Ta4C3 [R3m] by isotropic Eliashberg theory in r2SCAN => superconducting Tc within the isotropic approximation to Eliashberg theory 0.0 K
rhombohedral AgCdCs2 [R3m] by isotropic Eliashberg theory in r2SCAN => superconducting Tc within the isotropic approximation to Eliashberg theory 0.0 K
tetragonal OZn2Zr4 [P4/mmm] by isotropic Eliashberg theory in r2SCAN => superconducting Tc within the isotropic approximation to Eliashberg theory 0.5 K
hexagonal CGaNbSc [P-6m2] by isotropic Eliashberg theory in PBEsol => superconducting Tc within the isotropic approximation to Eliashberg theory 0.0 K